Formula; Space group; Functional; Atomic volume [Å³/atom]
RbSn3Sb3; P3m1, #156; hybrid DFT (HSE06); 35.8
Ba3Sc2Si3Te12; Ia-3d; r2SCAN+rVV10; 34.5